DFT results

crystal & system & functional & average Hf–O bond distance to the ligand [angstrom] & mean Hf–O(hydroxido) bond length [angstrom] & mean Hf–O(water) bond distance [angstrom] & n$_{HB}$ donated to outer-shell waters & number of HOH···solute hydrogen bonds from the outer waters \\
\hline
aqueous [Hf(H3SiO4)(OH)2(H2O)3]⁺ & octahedral, singlet, ligand bound by 1 O, protonated at O ×3; ligand, in any protonation state: silicate & B3LYP-D4/C-PCM with 12 explicit outer waters & 2.009 & 2.014 & 2.255 & 9 & 5 \\